Computed values

* fully dehydroxylated α-quartz SiO₂(0001) surface terminated by siloxane bridges, reaction H2S → SH* + H* (dissociative adsorption), cell area 1.44 nm²: r²SCAN+rVV10 ZPE correction to the pre-reaction adsorption energy 0.03 eV
* Si(111) covered by 1 ML H (one per top Si atom), etch step (*Si)2SiBr2 + Br(g) → (*Si)SiBr3 + *Si• (Br• breaking the Si-Si back bond; once the site has reacted with 1 HBr), 1.15 nm² supercell: r²SCAN+rVV10 (remark: without the halogen atom's spin-orbit coupling) ZPE correction to the adsorption energy before reaction 0.01 eV